## B2 FeRh (space group Pm-3m), (110) surface, 6.3 Å film
GGA-PBEsol results
electron work function: 4.98 eV

## monoclinic Cl2 Sc1 Y1 (space group P2/m), 2D form, layer count 1
LDA results
electron work function: 4.80 eV

## stage-1 LiC6, (10-10) surface, t_film = 14.9 Å
GGA-PBEsol results
electron work function: 5.49 eV

## Ti2HgSn, (110) film, about 7 Å thick ({101} on the underlying tetragonal axes), with Pb for the outermost Hg
GGA-PBEsol results
electron work function: 4.09 eV

## PtTe2, In substituting for Pt in a sheet, 14.3% In
GGA-PBE results
electron work function: 4.95 eV

## B1 hafnium(III) nitride, (0 0 1) surface, t_film = 13.5 Å
GGA-PBE results
electron work function: 2.13 eV
lab value: HfN (Fm-3m): work function = 3.7 eV

## rhombohedral Mo1 N1 W1 (space group R3m), (11-20) surface, t_film = 7.2 Å
GGA-PBEsol results
electron work function: 4.30 eV

## Ta2Nb2SeS3Te4, sheet
GGA-PBE results
electron work function: 5.08 eV